{"formula": "CsCaInBr6", "sg": "P312", "case": "(11-20) surface, 10.8 Å film", "xc": "DFT (r2SCAN)", "E_surf [J/m^2]": 0.17}
{"formula": "Ni3Pd2GeSi3 (010) surface", "sg": "Amm2", "case": "thickness t = 10.7 Å", "xc": "DFT (PBEsol)", "E_surf [J/m^2]": 1.70}
{"formula": "ZnSr2Ba2 (110) surface", "sg": "I4/mmm", "case": "thickness t = 8.7 Å", "xc": "PET-OMAD-S (machine-learned potential)", "E_surf [J/m^2]": 0.31}
{"formula": "Mo3TaCN (100) surface", "sg": "Imm2", "case": "thickness t = 8.5 Å", "xc": "MS-PBEl", "remark": "doubtful: it includes the strain energy of another functional's geometry", "E_surf [J/m^2]": 2.05}
{"formula": "MnCa2N3 (001) surface", "sg": "P-1", "case": "thickness t = 5.8 Å", "xc": "DFT (r2SCAN)", "E_surf [J/m^2]": 1.10}
{"formula": "Al5Cu3NiCo (110) surface", "sg": "P4mm", "case": "thickness t = 4.1 Å", "xc": "DFT (PBEsol)", "E_surf [J/m^2]": 1.56}
{"formula": "GePbC", "sg": "P-3m1", "case": "(11-20) surface, 7.7 Å film", "xc": "DFT (r2SCAN)", "E_surf [J/m^2]": 0.89}
{"formula": "VIr8Ni2", "sg": "C2/m", "case": "(100) surface, 19.5 Å film", "xc": "PET-OMat-S (machine-learned potential)", "E_surf [J/m^2]": 2.52}
{"formula": "Zn2AgSc4Mg (11-20) surface", "sg": "R-3m", "case": "thickness t = 9.6 Å", "xc": "DFT (r2SCAN)", "E_surf [J/m^2]": 1.32}
{"formula": "VCuO3 (010) surface", "sg": "Cm", "case": "thickness t = 9.4 Å", "xc": "DFT (PBEsol)", "E_surf [J/m^2]": 0.87}
{"formula": "In4NiCa (110) surface", "sg": "Cmcm", "case": "thickness t = 12.7 Å", "xc": "hybrid DFT (HSE06)", "remark": "doubtful: it includes the strain energy of another functional's geometry", "E_surf [J/m^2]": 0.87}
{"formula": "Mo2WTa3 (100) surface", "sg": "Cmmm", "case": "thickness t = 11.5 Å", "xc": "DFT (r2SCAN)", "E_surf [J/m^2]": 2.79}
{"formula": "AgNa2AsS4 (100) surface", "sg": "I-4", "case": "thickness t = 10.5 Å", "xc": "DFT (PBEsol)", "E_surf [J/m^2]": 0.19}
{"formula": "Al2Ag4La (100) surface", "sg": "I4/mmm", "case": "thickness t = 3.5 Å", "xc": "r2SCAN+SOC", "remark": "doubtful: it includes the strain energy of another functional's geometry", "E_surf [J/m^2]": 1.18}
{"formula": "SnNiPd (10-10) surface", "sg": "P-62m", "case": "thickness t = 6.1 Å", "xc": "MACE-MPA-0 (machine-learned potential)", "E_surf [J/m^2]": 1.25}
{"formula": "InMgSr3 (010) surface", "sg": "Cmcm", "case": "thickness t = 11.0 Å", "xc": "DFT (PBEsol)", "E_surf [J/m^2]": 0.36}